Computed values

V_{O} in a-O₆₆.₆₇Zr₃₃.₃₃ was studied in HSE06 hybrid DFT (remark: this method missed its lab check; a learned potential made the glass; only 6 of 12 sites gave a value), where its spread (1σ) across sites of the vertical defect level above Ev for charge +1 to 0 equals 0.12 eV.